First-principles data

oxygen vacancy near the GeO2/Ge(001) interface, within a-GeO2, 0.1 Å beyond interface 2, first shell of 2 Ge | HISS (remark: one site in one model; one charge is only metastable; the same calculation in HSE06 missed its lab check) | 0/-1 CTL with respect to the VBM of Ge: 2.29 eV | 0/-2 CTL with respect to the VBM of Ge: 1.63 eV | -1/-2 CTL with respect to the VBM of Ge: 0.97 eV